formula & case & functional & remark & log10 of the backward rate constant in s⁻¹ (300 °C, per site at unit coverages) \\
\hline
the reaction HCHO* → CH2* + O* on Ir(111) precovered with 1.9 (MeCp) per nm² & 1.61 nm² cell & harmonic transition-state theory on optB88-vdW//rev-vdW-DF2 & the same calculation in rev-vdW-DF2 missed its lab check on clean surfaces' barriers; an adsorbed state may be short-lived & 3.0 \\
RuH(PF3)4* dissociation to Ru(PF3)4* + H* at the (0001) surface of ruthenium & - & harmonic transition-state theory on optB88-vdW//rev-vdW-DF2 & the same calculation in rev-vdW-DF2 missed its lab check on barriers & 9.1 \\